We ran HSE06 ΔSCF on r2SCAN+rVV10 geometries on a C atom (in C4H12NOSi; bonded to 3 H and N; one of 2 alike) of the adsorbed product of the step O-SiMe2(NMe2)* + N2O → O-SiMe(NMe2)(OMe)* + N2 (earlier: SiMe2(NMe2)2 binds at O-H and loses NMe2 as HNMe2) on silanol-terminated SiO2 (α-cristobalite, (101) face) with 4.9 single ≡Si–OH sites per nm² (coverage 0.61 per nm²) (remark: not checked against measurements; the product may have lower forms) and found that its C 1s CLS (ref.: C bonded to 3 H and 1 N in BDMADMS gas) is 0.33 eV.
When a C atom (in C3H9OSi; bonded to 3 H and Si; C-Si 1.86 Å; one of 2 alike) of reacted SiMe3(OH) (split into C3H9OSi (on Hf) and H (on O)) on pristine (-111) facet of m-HfO2 (coverage 0.76 per nm²) is calculated with HSE06 ΔSCF on r2SCAN+rVV10 geometries (remark: not checked against measurements; other products may be lower), the core-level C 1s binding-energy shift (relative to C bonded to 3 H and Si in gaseous SiMe3(OH)) is -0.95 eV.